Calculated properties

amorphous Al2O3 with 7.2 OH per 100 Å² of surface, reaction O-H* + Ru(tmm)(CO)3 → O-Ru(CO)3(tmm·H)* (Ru(tmm)(CO)3 = tricarbonyl(trimethylenemethane)ruthenium) at a full inhibitor layer of aniline (bound by aniline + OH* → C6H6N* + H2O; 4.5 per nm²), less one molecule per cell,, 1.11 nm² surface unit cell, gas-phase pressure of 10 Pa by transition-state theory on r2SCAN+rVV10 (remark: not checked against measurements; a surface atom is drawn up, over an unknown barrier; from a constrained structure, not a true saddle; one patch of a glass that a learned potential made; the final products' energy is unknown; the slab has a lower form; with estimated vibrations) => log10 of the net rate per site in s⁻¹, ignoring competing reactions (150 °C) -39.9, log10 of the net rate per site in s⁻¹, ignoring competing reactions (250 °C) -32.6, log10 of the net rate per site in s⁻¹, ignoring competing reactions (350 °C) -27.6
Cu2O(100) slab with 5.6 bridge-bonded OH per nm² (native Cu oxide model), reaction [C5H7O2]* + MoCl5 → Cl* + [C5H7O2]MoCl4* at a full inhibitor layer of acetylacetone (enol) (bound by Hacac + OH* → C5H7O2* + H2O; 2.8 per nm²), less one molecule per cell,, 1.43 nm² surface unit cell, gas-phase pressure of 10 Pa by transition-state theory on HSE06-D3(BJ)//r2SCAN+rVV10 (remark: not checked against measurements; its electronic state is in doubt; other bonds change too; the product can fall back, so it assumes a further step that takes 1 s; with estimated vibrations) => log10 of the net rate per site in s⁻¹, ignoring competing reactions (250 °C) -16.4, log10 of the net rate per site in s⁻¹, ignoring competing reactions (400 °C) -12.8, log10 of the net rate per site in s⁻¹, ignoring competing reactions (550 °C) -10.4
amorphous SiO2 with 4.1 OH per nm², reaction O-H* + Ru(chd)(CO)3 → O-Ru(CO)3(chd·H)* (Ru(chd)(CO)3 = tricarbonyl(1,3-cyclohexadiene)ruthenium) at a full inhibitor layer of butylphosphonic acid (bound by BuPO3H2 + OH* → PC4H10O3* + H2O; 3.4 per nm²), 1.45 nm² cell, gas at 10 Pa by transition-state theory on ωB97M-V//r2SCAN+rVV10 (remark: not checked against measurements; from a constrained structure, not a true saddle; one patch of a glass that a learned potential made; the final products' energy is unknown; the slab has a lower form; with estimated vibrations) => log10 of the net rate per site in s⁻¹, ignoring competing reactions (150 °C) -55.1, log10 of the net rate per site in s⁻¹, ignoring competing reactions (250 °C) -44.9, log10 of the net rate per site in s⁻¹, ignoring competing reactions (350 °C) -37.9
clean W(110), reaction [C6H13S]* + Mo(CO)6 → [C6H13S]Mo(CO)5* + CO at a full inhibitor layer of hexanethiol (bound by HexSH → C6H13S* + ½ H2; 6.1 per nm²), 1.48 nm² surface unit cell, gas-phase pressure of 10 Pa by transition-state theory on rev-vdW-DF2//r2SCAN+rVV10 (remark: not checked against measurements; a higher saddle may lie on the way; from a constrained structure, not a true saddle; other bonds change too; the separated products may be too high; the top may be a constrained point on the way into the layer; with estimated vibrations) => log10 of the net rate per site in s⁻¹, ignoring competing reactions (150 °C) -33.9, log10 of the net rate per site in s⁻¹, ignoring competing reactions (250 °C) -27.9, log10 of the net rate per site in s⁻¹, ignoring competing reactions (350 °C) -23.8
amorphous HfO2 with 6.7 OH per 100 Å² of surface, reaction C5H13O3Si* + H2 → C5H14O3Si + H* at a full inhibitor layer of trimethoxy(propyl)silane (bound by Si(nPr)(OMe)3 + H* → SiC5H13O2* + CH4O; 2.5 per nm²), 1.19 nm² surface unit cell, gas-phase pressure of 10 Pa by transition-state theory on r2SCAN+rVV10 (remark: this method missed its lab check on layers' densities and losses; a higher saddle may lie on the way; an approximate top, which may be no true saddle; an unconfirmed saddle; one patch of a glass that a learned potential made; the loss may only thin the layer; the reference surface relaxed to a lower form; the saddle may be that of another motion; with estimated vibrations) => log10 of the net rate per site in s⁻¹, ignoring competing reactions (150 °C) -21.6, log10 of the net rate per site in s⁻¹, ignoring competing reactions (250 °C) -15.3, log10 of the net rate per site in s⁻¹, ignoring competing reactions (350 °C) -11.2, log10 of the net rate per site in s⁻¹, ignoring competing reactions (450 °C) -8.7
non-crystalline Si3N4 with 4.3 surface NH2 and 4.3 surface NH per square nanometer, reaction N-H* + Ti(NMe2)4 → N-Ti(NMe2)3* + HNMe2 (Ti(NMe2)4 = tetrakis(dimethylamido)titanium), 1.16 nm² surface unit cell, gas-phase pressure of 10 Pa by transition-state theory on ωB97M-V//r2SCAN+rVV10 (remark: r2SCAN+rVV10 missed its lab check on sticking probabilities; its edge-sharing tetrahedra may be unusually reactive; one patch of a glass that a learned potential made; the slab has a lower form) => log10 of the net rate per site in s⁻¹, ignoring competing reactions (150 °C) 0.2, log10 of the net rate per site in s⁻¹, ignoring competing reactions (250 °C) -0.7, log10 of the net rate per site in s⁻¹, ignoring competing reactions (350 °C) -1.2, log10 of the net rate per site in s⁻¹, ignoring competing reactions (450 °C) -1.5
bare Ru(0001), reaction HfCp(NMe2)3 → C11H22HfN3* + H* (by C-H scission; HfCp(NMe2)3 = (cyclopentadienyl)tris(dimethylamido)hafnium) at a full inhibitor layer of hexafluoroacetylacetone (enol) (bound by Hhfac → C5HO2F6* + ½ H2; 2.5 per nm²), less one molecule per cell,, 1.57 nm² cell, gas at 10 Pa by transition-state theory on r2SCAN+rVV10 (remark: not checked against measurements; a product has no bond to the surface, and might desorb; assumes that the H is carried off; with estimated vibrations) => log10 of the net rate per site in s⁻¹, ignoring competing reactions (150 °C) 1.5, log10 of the net rate per site in s⁻¹, ignoring competing reactions (250 °C) 3.6, log10 of the net rate per site in s⁻¹, ignoring competing reactions (350 °C) 4.0
clean Cu(111), reaction AlH3(NMe3) → AlH2(NMe3)* + H* (AlH3(NMe3) = trihydrido(trimethylamine)aluminium), 0.88 nm² surface unit cell, gas-phase pressure of 10 Pa by transition-state theory on optB88-vdW//r2SCAN+rVV10 (remark: r2SCAN+rVV10 missed its lab check on sticking probabilities; assumes that the H is carried off; no saddle was found) => log10 of the net rate per site in s⁻¹, ignoring competing reactions (150 °C) 4.4, log10 of the net rate per site in s⁻¹, ignoring competing reactions (250 °C) 4.4, log10 of the net rate per site in s⁻¹, ignoring competing reactions (350 °C) 4.3, log10 of the net rate per site in s⁻¹, ignoring competing reactions (450 °C) 4.3
bare TiN(100), reaction [C4H9S]* + W(CO)6 → [C4H9S]W(CO)5* + CO at a full inhibitor layer of butanethiol (bound by BuSH → C4H9S* + ½ H2; 5.6 per nm²), less one molecule per cell,, 1.78 nm² cell, gas at 10 Pa by transition-state theory on optB88-vdW//r2SCAN+rVV10 (remark: not checked against measurements; a higher saddle may lie on the way; a structure isn't fully relaxed; an unconfirmed saddle; other bonds change too; the reference layer relaxed to a lower form; the separated products may be too high; with estimated vibrations) => log10 of the net rate per site in s⁻¹, ignoring competing reactions (150 °C) -31.1, log10 of the net rate per site in s⁻¹, ignoring competing reactions (250 °C) -25.5, log10 of the net rate per site in s⁻¹, ignoring competing reactions (350 °C) -21.7
bare Mo(110), reaction Mo(NtBu)2(NMe2)2 → Mo(NtBu)2(NMe2)* + NMe2* (Mo(NtBu)2(NMe2)2 = bis(tert-butylimido)bis(dimethylamido)molybdenum) at a full inhibitor layer of butanal (bound by butanal → C4H7O* + ½ H2; 5.9 per nm²), less one molecule per cell,, 1.54 nm² cell, gas at 10 Pa by transition-state theory on rev-vdW-DF2//r2SCAN+rVV10 (remark: not checked against measurements; a structure isn't fully relaxed; from a constrained structure, not a true saddle; the final products' energy is unknown; with estimated vibrations) => log10 of the net rate per site in s⁻¹, ignoring competing reactions (150 °C) -63.1, log10 of the net rate per site in s⁻¹, ignoring competing reactions (250 °C) -52.5, log10 of the net rate per site in s⁻¹, ignoring competing reactions (350 °C) -45.2